Calculated properties

1. MnCaF6 (space group R-3, rhombohedral): Boltzmann equation in r²SCAN+U relative contribution of phonon coherences to the lattice thermal conductivity at 300 K (BTE, r2SCAN+U) 20.91 %, mode-averaged phonon linewidth normalized by frequency at 300 K in r2SCAN with a Hubbard U correction 5.8 %
2. β-V2Cu2O7 (space group C2/c, monoclinic): Boltzmann equation in r²SCAN+U relative contribution of phonon coherences to the lattice thermal conductivity at 300 K (BTE, r2SCAN+U) 31.10 %, average phonon linewidth-to-frequency ratio at 300 K from the Boltzmann transport equation with r2SCAN+U 5.31 %
3. Ba2CaCuV2F14 (space group C2/c): Boltzmann equation in r²SCAN+U relative contribution of phonon coherences to the lattice thermal conductivity at 300 K (BTE, r2SCAN+U) 38.80 %, mode-averaged phonon linewidth normalized by frequency at 300 K in r2SCAN with a Hubbard U correction 4.5 %
4. VO2(M1): Boltzmann equation in r²SCAN+U relative contribution of phonon coherences to the lattice thermal conductivity at 300 K (BTE, r2SCAN+U) 19.00 %, average phonon linewidth-to-frequency ratio at 300 K from the Boltzmann transport equation with r2SCAN+U 4.30 %
5. karrooite (Ti2MgO5) (space group Cmcm, orthorhombic): Boltzmann equation in r²SCAN+U relative contribution of phonon coherences to the lattice thermal conductivity at 300 K (BTE, r2SCAN+U) 6.21 %, κ_lat anisotropy ratio (max/min) at 300 K from BTE calculations using r2SCAN with a Hubbard U correction 1.14, lattice thermal conductivity along the least conductive direction at 300 K (BTE, r2SCAN+U) 10.22 W/m·K, average phonon linewidth-to-frequency ratio at 300 K from the Boltzmann transport equation with r2SCAN+U 2.59 %, orientation-averaged phonon thermal conductivity at T = 300 K from r²SCAN+U Boltzmann transport calculations 10.90 W/m·K
6. TiICl2 (space group P-1, triclinic): Boltzmann equation in r²SCAN+U+rVV10 relative contribution of phonon coherences to the lattice thermal conductivity at 300 K (BTE, r2SCAN+U) 4.66 %, average phonon linewidth-to-frequency ratio at 300 K from the Boltzmann transport equation with r2SCAN+U 2.34 %
7. CoPrSrO4 (space group I4mm, tetragonal): Boltzmann equation in r²SCAN+U relative contribution of phonon coherences to the lattice thermal conductivity at 300 K (BTE, r2SCAN+U) 3.89 %, κ_lat anisotropy ratio (max/min) at 300 K from BTE calculations using r2SCAN with a Hubbard U correction 1.09, lattice thermal conductivity along the least conductive direction at 300 K (BTE, r2SCAN+U) 7.44 W/m·K, average phonon linewidth-to-frequency ratio at 300 K from the Boltzmann transport equation with r2SCAN+U 2.14 %, average lattice thermal conductivity at 300 K (r2SCAN+U) 7.90 W/m·K
8. orthorhombic perovskite CrScO3: Boltzmann equation in r²SCAN+U relative contribution of phonon coherences to the lattice thermal conductivity at 300 K (BTE, r2SCAN+U) 11.15 %, average phonon linewidth-to-frequency ratio at 300 K from the Boltzmann transport equation with r2SCAN+U 2.21 %